We ran r²SCAN+U+rVV10 on SnCrRb2Br6 (#139) and found that its mean Bader basin volume (Rb) is 32.0 Å³, its mean Bader basin volume (Cr) is 12.0 Å³, its mean Bader basin volume (Sn) is 21.2 Å³ and its mean Bader basin volume (Br) is 39.2 Å³.

When Al2VTi (#139) is calculated with r2SCAN meta-GGA, the site moments (Ti) is -0.79 μB, the site moments (V) is 1.30 μB and the site moments (Al) is -0.04 μB.

When Ti10AuSb5 (I422) is calculated with r2SCAN meta-GGA, the interband ε2 (0.5 eV) is 66, the interband ε2 (0.75 eV) is 50, the interband ε2 (1 eV) is 37, the interband ε2 (1.25 eV) is 32, the interband ε2 (1.5 eV) is 22 and the interband ε2 (2 eV) is 13.

We ran r2SCAN meta-GGA on cubic double perovskite MgSr2TeO6 and found that its shear modulus is 93.2 GPa, its Young's modulus is 228 GPa, its Poisson ratio is 0.22, its density is 5.65 g/cm³, its hydrostatic bulk modulus is 136 GPa and its universal anisotropy index is 0.04.

When ordered Hf0.75Zr0.25Mn2 (#160) is calculated with r2SCAN meta-GGA, the magnetic moment is 0.05 μB per atom.

We ran r2SCAN meta-GGA on Al4Cu9La (#140) and found that its unscreened plasma energy of free electrons is 3.95 eV, its least unscreened plasma energy over polarisations is 3.54 eV, its lowest plasmon is 13.48 eV, its plasmonic quality −ε1/ε2 at 633 nm is 0.41, its sunlight absorbed by an opaque piece is 33 % and its daylight through a 10 nm film is 28 %.

We ran r2SCAN meta-GGA on ZnTi5Sb2 (#140) and found that its volume is 17.6 Å³ per atom.

We ran r²SCAN+rVV10 on C2H7NS (#9) and found that its electrons per atom (filled shells, C 2p) is 2.9, its band centre from the valence band top (filled shells, C 2p) is -5.85 eV, its electrons per atom (filled shells, H 1s) is 0.6, its band centre from the valence band top (filled shells, H 1s) is -6.52 eV, its electrons per atom (filled shells, N 2p) is 3.7 and its band centre from the valence band top (filled shells, N 2p) is -7.99 eV.